Simulation summary

interstitial N atom in the vicinity of the a-Al2O3/a-InGa3Zn2O8 interface, 0.7 Å into the amorphous InGa3Zn2O8 from interface 2, bonded to 1 In + 2 O at charge +3, bonded to 1 Ga + 1 O + 2 Zn at charge -1 by r2SCAN meta-GGA (remark: one site in one model; one charge is only metastable; the glass itself may hold the carrier; the same calculation in HSE06 missed its lab check) → transition level above valence band of amorphous InGa3Zn2O8 (0/-1) 2.27 eV
C on O's site near the interface of amorphous HfO2 on amorphous InGa3Zn2O8, 0.1 Å into the amorphous HfO2 from interface 1 by HISS (remark: one site in one model; a metastable level in HSE06; includes a wider rearrangement of the stack; its depth differs with its charge; the same calculation in HSE06 missed its lab check) → transition level above valence band of amorphous InGa3Zn2O8 (+3/+2) 3.08 eV